DFT results

TaSiC2 (P63mc), N substituting for C (next to 3 Si and 1 Ta), 1 in 16 / DFT-PBE / mean density of states in a window of roughly ±0.4 eV centred on E_F: 0.405 states/eV per atom
sulvanite Cu3NbS4 (P-43m), Cl substituting for S, 12.5% Cl / DFT-PBEsol / cell parameter a: 5.441 Å / mean distance between the dopant and its 4 nearest neighbours: 2.741 Å / volumetric strain based on volume per atom: 1.066 %
MoCrO4(100) slab (Cmmm, No. 65), 6.5 Å thick / DFT-PBE (remark: not the ground state) / nearest-neighbor distance averaged over all atoms: 1.871 Å / separation of the film's two opposite outermost atomic planes: 6.169 Å / shortest interatomic contact: 1.791 Å
TiNbO4(100) slab (Cmmm, No. 65), 13.2 Å thick / DFT-PBE / mean density of states in a window of roughly ±0.2 eV centred on E_F: 0.470 states/eV per atom
Au (Fm-3m), (111) surface, 11.8 Å film / DFT-PBEsol / mean density of states in a window of roughly ±0.2 eV centred on E_F: 0.302 states/eV per atom
SnGeSeTe (R3m), (11-20) surface, 6.3 Å film / DFT-PBE (remark: doubtful: it includes the strain energy of another functional's geometry) / surface energy σ: 0.3 J/m^2
WMo3Te8 (Imm2, No. 44), neutral missing tellurium atom (site 2 of 4), 24 atoms per supercell, pure elements as reference / rVV10 / formation energy: 2.7 eV
CdZnTe2(11-20) slab (R3m, No. 160), 8.9 Å thick / DFT-PBEsol / surface energy σ: 0.3 J/m^2
Sn2AsI (R-3m, No. 166) / PET-MAD-S 1.6 (machine-learned potential) / E_form: -0.2 eV atom⁻¹
Cd2AsCl (P3m1), (11-20) surface, 4.4 Å film / DFT-r2SCAN / CBM depth below vacuum: 3.6 eV
Ti3CN2 (C2/m), (100) surface, 13.5 Å film / DFT (LDA) (remark: doubtful: it includes the strain energy of another functional's geometry) / surface energy σ: 3.8 J/m^2
CoNiCu (Imm2), (100) surface, 4.9 Å film / PET-OMat-S (machine-learned potential) / surface energy σ: 2.2 J/m^2